Simulation summary

Q: What does PBEsol ΔSCF on r2SCAN+rVV10 geometries give for an F atom (in C4F5; bonded to C, and to Ru of the surface) of reacted hexafluorobutadiene (split into F (on Ru) and C4F5 (on O and Ru)) on Ru(0001) surface with a 1/4 ML p(2×2) oxygen adlayer in hcp hollow sites (0.99 nm⁻² coverage) (remark: its lab check passed, but had no case like this; other products may be lower)?
A: The F 1s core-level binding energy (CLBE, Fermi-level reference, aligned to one measured peak) is 685.44 eV.

Q: What does r2SCAN ΔSCF on r2SCAN+rVV10 geometries give for an F atom (bonded to B; one of 2 alike) of intact adsorbed BF3 on Mo(110), with half a layer of O in threefold hollows (2×1) (coverage 0.89 per nm²) (remark: its lab check passed, but had no case like this)?
A: The F 1s core-level binding energy (CLBE, Fermi-level reference, aligned to one measured peak) is 685.74 eV.

Task: estimate the RPBE ΔSCF on r2SCAN+rVV10 geometries result for an F atom (bonded to Cl) of gaseous chlorine monofluoride (ClF) (isolated-molecule calculation).
Answer: F 1s binding energy (referenced to the vacuum level, calibrated to one measured line) 694.36 eV and F 1s BE shift (reference: F attached to H in HF vapor) 0.05 eV

Q: What does PBEsol ΔSCF on r2SCAN+rVV10 geometries give for an F atom (bonded to Ti; one of 2 alike) of intact adsorbed TiF4 on clean (111) surface of iridium (0.98 nm⁻² coverage) (remark: its lab check passed, but had no case like this)?
A: The F 1s core-level binding energy (CLBE, Fermi-level reference, aligned to one measured peak) is 683.33 eV.

Task: estimate the r2SCAN ΔSCF on r2SCAN+rVV10 geometries result for an F atom (bonded to C, and to Ru of the surface) of intact adsorbed CF3 on bare RuAl(110) (coverage 1.00 per nm²) (remark: its lab check passed, but had no case like this; at best metastable, as a reacted form is lower).
Answer: F 1s core-level binding energy (CLBE, Fermi-level reference, aligned to one measured peak) 685.46 eV

Task: estimate the r2SCAN ΔSCF on r2SCAN+rVV10 geometries result for an F atom (bonded to B; accepting an H bond from O; one of 3 alike) of intact adsorbed BF3 on amorphous Al2O3 with 7.2 OH per nm² (coverage 0.90 per nm²) (remark: its lab check passed, but had no case like this; one small patch, and a learned potential made the glass; the surface is metastable, as it has a lower form; a bond of the surface opens).
Answer: F 1s binding energy (referenced to the vacuum level of the adsorbate-free surface, calibrated to one measured line) 691.34 eV

Task: estimate the PBEsol ΔSCF on r2SCAN+rVV10 geometries result for an F atom (in a molecule with no bond to the surface; bonded to C; one of 6 alike) of intact adsorbed hexafluoroacetylacetone (enol) on amorphous SiO2 bearing 4.1 silicon-bound CH3 groups per square nanometer (0.69 nm⁻² coverage) (remark: its lab check passed, but had no case like this; one small patch, and a learned potential made the glass; at best metastable, as a reacted form is lower).
Answer: F 1s binding energy (referenced to the vacuum level of the adsorbate-free surface, calibrated to one measured line) 693.27 eV

Q: What does PBEsol ΔSCF on r2SCAN+rVV10 geometries give for an F atom (in HF, which has no bond to the surface; bonded to H; donating an H bond to F) of reacted XeF2 (split into Xe (with no bond to the surface), F (on Si) and HF (with H from the slab, with no bond to the surface)) on H/Si(111) (1 ML, one H on each top Si) (0.87 nm⁻² coverage) (remark: its lab check passed, but had no case like this; other products may be lower)?
A: The F 1s binding energy (referenced to the vacuum level of the adsorbate-free surface, calibrated to one measured line) is 691.11 eV.

Task: estimate the RPBE ΔSCF on r2SCAN+rVV10 geometries result for an F atom (bonded to Si of the surface) of reacted SiMe3F (split into C3H9Si (on Si) and F (on Si)) on clean NiSi(010) (Pnma setting, b the shortest axis) (0.89 nm⁻² coverage) (remark: its lab check passed, but had no case like this; the thin slab distorts; the surface is metastable, as it has a lower form; other products may be lower).
Answer: F 1s core-level binding energy (CLBE, Fermi-level reference, aligned to one measured peak) 685.07 eV

Task: estimate the PBEsol ΔSCF on r2SCAN+rVV10 geometries result for an F atom (in F5W; bonded to W; one of 3 alike) of reacted WF6 (split into F5W (on Co and Si) and F (on Si)) on adsorbate-free (111) surface of CoSi2 with Si/Co/Si as its top three atomic layers (0.91 nm⁻² coverage) (remark: its lab check passed, but had no case like this; other products may be lower).
Answer: F 1s core-level binding energy (CLBE, Fermi-level reference, aligned to one measured peak) 685.01 eV

Task: estimate the RPBE ΔSCF on r2SCAN+rVV10 geometries result for an F atom (bonded to Ti) of intact adsorbed TiF4 on pristine NiAl(110) (1.08 nm⁻² coverage) (remark: its lab check passed, but had no case like this).
Answer: F 1s core-level binding energy (CLBE, Fermi-level reference, aligned to one measured peak) 684.22 eV

Q: What does r2SCAN ΔSCF on r2SCAN+rVV10 geometries give for an F atom (in F5W; bonded to W, and to Hf of the surface; F-W 2.10 Å, F-surface Hf 2.13 Å; one of 2 alike) of the adsorbed product of the step O-H* + WF6 → O-WF5* + HF on surface-hydroxylated m-HfO2(-111) (2.3 OH_t and 2.3 OH_br per nm²) (0.76 nm⁻² coverage) (remark: its lab check passed, but had no case like this; the product may have lower forms)?
A: The F 1s binding energy (referenced to the vacuum level of the adsorbate-free surface, calibrated to one measured line) is 689.87 eV.

Task: estimate the r2SCAN ΔSCF on r2SCAN+rVV10 geometries result for an F atom (bonded to Si of the surface; F-surface Si 1.62 Å; one of 2 alike) of reacted ClF3 (split into Cl (on Si) and 3 × F (on Si)) on Si0.5Ge0.5(100)-(2×1):H with one H per dimer atom (0.82 nm⁻² coverage) (remark: one random arrangement of the alloy; other products may be lower).
Answer: F 1s binding energy (referenced to the vacuum level of the adsorbate-free surface, calibrated to one measured line) 690.19 eV

Task: estimate the PBEsol ΔSCF on r2SCAN+rVV10 geometries result for a surface F atom (bonded to 2 Ga; 0.5 Å below the surface's top heavy atom; one of 6 alike) of GaN(0001) with a 3:4 ratio of adsorbed F to top-layer Ga (remark: its lab check passed, but had no case like this; the slab has an unscreened polarization field).
Answer: F 1s binding energy (referenced to the vacuum level, calibrated to one measured line) 691.24 eV

Task: estimate the PBEsol ΔSCF on r2SCAN+rVV10 geometries result for an F atom (bonded to W, and to Ga of the surface) of intact adsorbed WF6 on bare amorphous InGaZnO4 (coverage 0.86 per nm²) (remark: its lab check passed, but had no case like this; one small patch, and a learned potential made the glass; partly dissociated, with a bond stretched by over 18%; a bond of the surface opens).
Answer: F 1s binding energy (referenced to the vacuum level of the adsorbate-free surface, calibrated to one measured line) 691.47 eV

Task: estimate the PBEsol ΔSCF on HSE06 geometries result for an added F atom (bonded to 1 Si at 1.59 Å; 0.5 Å into the amorphous SiO2 from the interface) at a Si dangling bond (backed by three C) with added F (charge 0; 0.2 Å into the 4H-SiC from the interface) in a stack of SiO2 on 4H-SiC(11-20) (remark: atoms' shifts narrowly missed their lab check; one small model of the interface).
Answer: binding-energy separation between the F 1s core level and the 4H-SiC VBM (calibrated with one measured line) 684.66 eV

Task: estimate the r2SCAN ΔSCF on r2SCAN+rVV10 geometries result for an F atom (in F5Mo; bonded to Mo) of the adsorbed product of the step MoF6 → MoF5* + F* on clean (111) surface of aluminum (0.91 nm⁻² coverage) (remark: its lab check passed, but had no case like this; the product may have lower forms; a charge-transfer final state, so the main line may lie higher).
Answer: F 1s core-level binding energy (CLBE, Fermi-level reference, aligned to one measured peak) 683.22 eV

Task: estimate the RPBE ΔSCF on r2SCAN+rVV10 geometries result for an F atom (bonded to C; one of 12 alike) of gaseous bis(hexafluoroacetylacetonato)palladium (Pd(hfac)2) (isolated-molecule calculation) (remark: its lab check passed, but lacked some of these elements).
Answer: F 1s binding energy (referenced to the vacuum level, calibrated to one measured line) 694.01 eV and F 1s BE shift (reference: F attached to H in HF vapor) -0.30 eV

Q: What does r2SCAN ΔSCF on r2SCAN+rVV10 geometries give for an F atom (in C2F3O2; bonded to C; one of 3 alike) of reacted CF3COOH (split into C2F3O2 (on Si) and H (on N)) on amorphous Si3N4 with NH2 and NH surface densities of 4.3 and 4.3 nm⁻², respectively (0.86 nm⁻² coverage) (remark: its lab check passed, but had no case like this; one small patch, and a learned potential made the glass; the surface is metastable, as it has a lower form; other products may be lower)?
A: The F 1s binding energy (referenced to the vacuum level of the adsorbate-free surface, calibrated to one measured line) is 692.88 eV.

Q: What does r2SCAN ΔSCF on r2SCAN+rVV10 geometries give for an F atom (in F3Ge; bonded to Ge, and to Cu of the surface; one of 2 alike) of reacted GeF4 (split into F3Ge (on Cu) and F (on Cu)) on clean (111) surface of copper (1.14 nm⁻² coverage) (remark: its lab check passed, but had no case like this; other products may be lower)?
A: The F 1s core-level binding energy (CLBE, Fermi-level reference, aligned to one measured peak) is 684.11 eV.

Q: What does HSE06 ΔSCF on r2SCAN+rVV10 geometries give for an F atom (bonded to Al of the surface; accepting an H bond from N) of reacted XeF2 (split into Xe (with no bond to the surface), F (with no bond to the surface) and F (on Al)) on AlN(0001) slab with a mixed top termination of 75% Al–NH2 and 25% Al–NH3 (1.00 nm⁻² coverage) (remark: its lab check passed, but had no case like this; the slab has an unscreened polarization field; the slab's own field lowers the top's lines by roughly 0.55 eV against the substrate's; other products may be lower)?
A: The F 1s binding energy (referenced to the vacuum level of the adsorbate-free surface, calibrated to one measured line) is 688.66 eV.

Task: estimate the HSE06 ΔSCF on r2SCAN+rVV10 geometries result for an F atom (bonded to C; one of 3 alike) of gaseous trifluoroacetylacetone (enol) (Htfac) (isolated-molecule calculation).
Answer: F 1s binding energy (referenced to the vacuum level, calibrated to one measured line) 693.98 eV and F 1s BE shift (reference: F attached to H in HF vapor) -0.33 eV

Task: estimate the PBEsol ΔSCF on r2SCAN+rVV10 geometries result for an F atom (bonded to 3 Co of the surface; one of 2 alike) of reacted XeF2 (split into Xe (with no bond to the surface) and 2 × F (on Co)) on bare Co(0001) (coverage 1.19 per nm²) (remark: its lab check passed, but had no case like this; other products may be lower).
Answer: F 1s core-level binding energy (CLBE, Fermi-level reference, aligned to one measured peak) 683.86 eV